Calculated properties

DFT (r2SCAN) gives the plutonium nickel silicide PuNi$_{2}$Si$_{2}$ (I4/mmm) a mass per unit volume of 9.25 g/cm³, an E$_{hull}$ (compound itself excluded from the hull) of -50 meV atom⁻¹, an atomization energy per atom of 5.12 eV atom⁻¹ and an electronic density of states at the Fermi level N(E$_{F}$) of 0.96 per eV per atom. DFT (r2SCAN) gives BiB3O6 (Pca21) a mass per unit volume of 6.34 g/cm³, an E$_{hull}$ (compound itself excluded from the hull) of -18 meV atom⁻¹ and an atomization energy per atom of 6.10 eV atom⁻¹. When BiB3O6 (C2) is measured, the density is 4.8969 g/cm³ (single crystal).